post-perovskite CaIrO3 / r2SCAN / reflectance at 450 nm: 25 % / reflectance at 550 nm: 18 % / reflectance at 633 nm: 15 % / reflectance at 650 nm: 14 %
Mn5Sb (space group Cmmm) / r2SCAN / plasma frequency: 3.46 eV / rms Fermi velocity ⟨v_F²⟩^(1/2): 3.28 ×10⁵ m/s / interconnect figure of merit ρλ: 14.7 ×10⁻¹⁶ Ω m² / minimum unscreened plasma frequency: 2.47 eV / maximum plasma energy ħω_p: 3.92 eV / product of resistivity and electron mean free path along the most favourable axis: 11.9 ×10⁻¹⁶ Ω m²
tetragonal Ag1 Ba1 Mg1 Sb2 (space group I-4m2, tetragonal) / r2SCAN+rVV10 / shortest Ag–Sb bond length: 2.85 Å / shortest Mg–Sb bond length: 2.85 Å / shortest Ba–Sb bond length: 3.65 Å
CsMoBr6 (space group C2/c) / r2SCAN+U+rVV10 / me* (10° from [100]): 1.4 mₑ / conduction-band effective mass along b: 1.6 mₑ / electron effective mass in a direction tilted 10 degrees from the perpendicular to the ab plane: 4.2 mₑ
cubic Ca8 N4 S1 (space group F-43m, cubic) / r2SCAN shifted to the HSE06 gap / direct absorption coefficient at 589 nm: 36 per μm / ideal solar cell efficiency η (thickness L = 0.5 μm, direct absorption): 33.1 %
tetragonal Au1 Cu1 Mg4 (space group I422, tetragonal) / r2SCAN / volume per atom: 18.9 Å3/atom
trigonal Cl9 Cs3 Mg2 Sn1 (space group P-3m1, trigonal) / r2SCAN+rVV10 / calculated smallest direct gap: 3.93 eV / calculated Eg^SOC: 3.46 eV
tetragonal Nb1 Ru4 Sc3 (space group I4/mmm, tetragonal) / r2SCAN (remark: metallic, and in good metals electrons carry most of the heat) / B/G ratio: 2.11 / longitudinal wave velocity: 5.98 km/s / transverse sound velocity: 3.22 km/s / average speed of sound: 3.60 km/s / θ_Debye: 424 K / minimum phonon thermal conductivity: 1.1 W/(m·K)
orthorhombic Ca3 Ga1 Mg2 (space group Cmmm, orthorhombic) / r2SCAN / imaginary dielectric function ε2 (interband only) at 0.5 eV: 111 / imaginary dielectric function ε2 (interband only) at 0.75 eV: 41 / imaginary dielectric function ε2 (interband only) at 1 eV: 16 / imaginary dielectric function ε2 (interband only) at 1.25 eV: 12 / imaginary dielectric function ε2 (interband only) at 1.5 eV: 14 / imaginary dielectric function ε2 (interband only) at 2 eV: 12
MnGe2Br6 (space group C2/m) / r2SCAN+U+rVV10 / volume per atom: 28.4 Å3/atom
triclinic C15H20O3 (space group P-1, triclinic) / r2SCAN + spin-orbit coupling / spin splitting of the valence band: 0.00 meV / spin-splitting coefficient αVB: 0.00 eV Å / energy separation of the spin-split conduction bands: 0.00 meV / SOC-induced spin-splitting parameter α (conduction band): 0.00 eV Å
monoclinic Mg1 Na2 Np1 S4 (space group P2/m, monoclinic) / r2SCAN / effective mass of electrons: 5.50 mₑ